r2SCAN shifted to the HSE06 gap predicts that CdO8P2Pt (C2/m, No. 12) has a lowest photon energy with direct absorption coefficient α_dir ≥ 1 μm⁻¹ of 3.76 eV, a theoretical absorption onset energy minus bandgap of 0.47 eV, a lowest photon energy with direct absorption coefficient α_dir ≥ 10 μm⁻¹ of 4.34 eV, a direct-transition absorption coefficient α(589 nm) of 0.00 per μm and a maximum theoretical PV efficiency for a 0.5-micrometer-thick absorber (direct absorption only) of 0.4 %.

r2SCAN meta-GGA gives LiTiF5 (C2/c) a splitting of the top two valence bands of 0.01 eV.

r2SCAN+rVV10 predicts that GdI2S2Sc (Pmm2, No. 25) has a m*e (∥ layers) of 1.2 mₑ, an electron effective mass for density of states calculations of 3.2 mₑ, a NC (300 K) of 1.5e+20 cm^-3, an E(next same-spin CB) − E(lowest CB) of 0.05 eV, a hole eff. mass of 0.69 mₑ and an in-plane hole effective mass of 0.57 mₑ.

r2SCAN+rVV10 predicts that BiSbTe2S (R3m) has a G of 19.1 GPa, a Young's modulus of 47.6 GPa, a ν of 0.24, a crystal density of 6.63 g/cm3, a bulk modulus of elasticity of 27.8 GPa and an A^U of 1.7.

r2SCAN meta-GGA predicts that Al4Co5V (P4/mmm, No. 123) has an ωp of 2.50 eV, a Fermi velocity vF (rms) of 2.30 ×10⁵ m/s, a ρ·λ of 21.1 ×10⁻¹⁶ Ω m², a plasma frequency along the direction where it is lowest of 1.90 eV, a plasma frequency along the direction where it is highest of 2.75 eV and a figure of merit ρλ along the optimal transport axis of 17.8 ×10⁻¹⁶ Ω m².

r2SCAN meta-GGA gives Al9CuSc2 (P4/mmm, No. 123) a per-atom electron population of the occupied Sc(3d) states of 2.2, an occupied Sc 3d band center relative to the Fermi level of -2.16 eV, a per-atom electron population of the occupied Cu(3d) states of 9.7, an occupied Cu 3d band center relative to the Fermi level of -4.04 eV, a per-atom electron population of the occupied Al(3p) states of 2.2 and an occupied Al 3p band center relative to the Fermi level of -4.06 eV.

r2SCAN meta-GGA gives IrO6Sr4 (R-3c, No. 167) an electron effective mass for density of states calculations of 4.8 mₑ, a NC (300 K) of 2.6e+20 cm^-3, an E(next same-spin CB) − E(lowest CB) of 0.00 eV, a separation between the spin-up and spin-down conduction band minima of 2.57 eV, a hole eff. mass of 2.3 mₑ and a m*_DOS,h of 2.5 mₑ.

r2SCAN meta-GGA predicts that OPdY3 (Cmcm, No. 63) has a B0 of 90 GPa.

r2SCAN meta-GGA predicts that LiO8Pu2Sc (Cmmm, No. 65) has an effective mass of holes in the c direction of 1.0 mₑ.

r2SCAN meta-GGA gives B2HfRu5V2 (P4/mbm, No. 127) a mean atomic volume of 12.9 Å³ per atom.

r2SCAN+U gives Mg4Mn5O18Te3 (C2/c, No. 15) a mh* along b of 15 mₑ.

r2SCAN meta-GGA gives Cr3GaS6 (P3m1, No. 156) an occupied S 3p band center relative to the Fermi level of -3.53 eV.